surface reaction BHN(C(CH₃)(NCH₃))(CH₃)(ads) → BN(C(CH₃)(NCH₃))(CH₃)(ads) + H(ads) on Ru(101̄1) | rev-vdW-DF2 (remark: this method missed its lab check) | barrier height from the adsorbed reactant to the transition state: 0.08 eV
the reaction RuF5* → RuF4* + F* on Al-terminated RuAl(100) precovered with 4.7 C2H5 per nm², 1.07 nm² cell | optB88-vdW//rev-vdW-DF2 (remark: the same calculation in rev-vdW-DF2 missed its lab check on clean surfaces' barriers; the layer rearranges into a higher form than its reference, and a lower one may exist; it may split as it lands) | barrier height from the adsorbed reactant to the transition state: 0.82 eV
surface step Cu(dmap)2* → Cu(CH₃N(CH₃)CH₂CH(CH₂)O)(dmap)* + H* on the Al-terminated θ-CuAl₂(001) surface with a precoverage of 3.8 CH₃ per nm², 1.83 nm² cell, dmap: 1-dimethylamino-2-propoxide | RPBE//rev-vdW-DF2 (remark: the surface itself rearranges; the layer rearranges into a higher form than its reference, and a lower one may exist; a pose with a barely broken bond is lower; an adsorbed state may be short-lived; the search may have missed a lower arrangement of the layer) | barrier height from the adsorbed reactant to the transition state: 1.61 eV
the reaction Hf(NH3)CpCl2* → Hf(NH2)CpCl2* + H* on Hf/N-terminated HfN(100) | optB88-vdW//rev-vdW-DF2 (remark: the same calculation in rev-vdW-DF2 missed its lab check; the barrier may be too low, as DFT didn't follow the whole path) | barrier height from the adsorbed reactant to the transition state: 0.65 eV
reaction MoH2Cp2* → MoH2(cyclo[CCHCHCHCH])(Cp)* + H* on Mo(111) | RPBE//rev-vdW-DF2 (remark: an adsorbate's ring lies on the surface, and has nearly left its metal; it probably has a faster way to split; only an estimate, as no saddle converged; further bonds break past the saddle) | barrier height from the adsorbed reactant to the transition state: 1.16 eV
*CF₃ → *CF₂ + *F over Pt(111) | r2SCAN+rVV10//rev-vdW-DF2 (remark: the same calculation in rev-vdW-DF2 missed its lab check) | barrier height from the adsorbed reactant to the transition state: 0.80 eV
fragmentation SiF₃N(CH₃)₂(a) → N(CH₃)₂(a) + SiF₃(a) on (210)-oriented HfSi with silicon termination (axis convention b < c < a) | r2SCAN+rVV10//rev-vdW-DF2 (remark: the same calculation in rev-vdW-DF2 missed its lab check; DFT didn't follow the whole path) | barrier height from the adsorbed reactant to the transition state: 0.54 eV | transition-state energy relative to the gas-phase reactant: -0.51 eV
the reaction TaNBr4* → TaBr4* + N* on N-terminated ε-TaN(10-11) | rev-vdW-DF2 (remark: this method missed its lab check; a lower path, on which other bonds change too, may exist) | barrier height from the adsorbed reactant to the transition state: 2.45 eV
reaction SiH₄* → SiH₃* + H* on Si-terminated CoSi₂(111) precovered with 1.8 PF₃ per nm², periodic surface cell of 1.12 square nanometres | RPBE//rev-vdW-DF2 (remark: the reactant is unbound in this method, so this means little) | barrier height from the adsorbed reactant to the transition state: 0.65 eV
the reaction (Cp)* → cyclo[CCHCHCHCH]* + H* on Si-terminated MnP-type RhSi(011) (axes b < a < c) precovered with 12.6 Si per nm², 1.58 nm² cell | r2SCAN+rVV10//rev-vdW-DF2 (remark: the same calculation in rev-vdW-DF2 missed its lab check on clean surfaces' barriers; the surface itself rearranges; the barrier may be too high, as the path starts above the reactants' lowest state; the search may have missed a lower arrangement of the layer) | barrier height from the adsorbed reactant to the transition state: 1.41 eV | E_a of the reverse step, with the products adsorbed apart as the reference: 1.47 eV
MoOCl₄* → MoOCl₃* + Cl* on Si-terminated tetragonal MoSi₂(112) with 6.5 Cl/nm² preadsorbed, periodic surface cell of 1.24 square nanometres | optB88-vdW//rev-vdW-DF2 (remark: the same calculation in rev-vdW-DF2 missed its lab check on clean surfaces' barriers; the surface itself rearranges; the layer rearranges into a higher form than its reference, and a lower one may exist; an adsorbed state may be short-lived; the saddle has no imaginary mode on a rigid slab; may include a further rebuilding of the surface) | barrier height from the adsorbed reactant to the transition state: 0.83 eV
dissociation of adsorbed AlH₂(N(CH₃)₂) into adsorbed AlH₂ and adsorbed N(CH₃)₂ on Al-terminated Ni₂Al₃(101̄1) | RPBE//rev-vdW-DF2 (remark: only an estimate, as no saddle converged) | barrier height from the adsorbed reactant to the transition state: 0.70 eV | transition-state energy relative to the gas-phase reactant: -1.11 eV
reaction SiHC(CH3)(NCH3)2* → Me-amd* + SiH* on Ni(111), Me-amd: N,N'-dimethylacetamidinate | RPBE//rev-vdW-DF2 | barrier height from the adsorbed reactant to the transition state: 0.02 eV
Ir(acac)3* → Ir(acac)2* + acac* on B-precovered Ir(211) (2.2 B/nm²), 1.82 nm² cell, acac: acetylacetonate | optB88-vdW//rev-vdW-DF2 (remark: the same calculation in rev-vdW-DF2 missed its lab check on clean surfaces' barriers; DFT didn't follow the whole path) | barrier height from the adsorbed reactant to the transition state: 0.73 eV | transition-state energy relative to the gas-phase reactant: -2.35 eV
the reaction CH3OH* → CH2OH* + H* on Rh(100) | optB88-vdW//rev-vdW-DF2 (remark: the same calculation in rev-vdW-DF2 missed its lab check) | barrier height from the adsorbed reactant to the transition state: 0.58 eV | transition-state energy relative to the gas-phase reactant: -0.13 eV
breakdown of SiCl(CH₃)₃ already adsorbed on copper (111) into SiCl(CH₃)₂* and CH₃* | RPBE//rev-vdW-DF2 (remark: a lower path, on which other bonds change too, may exist; only an estimate, as no saddle converged; the reactant is unbound in this method, so this means little) | barrier height from the adsorbed reactant to the transition state: 2.08 eV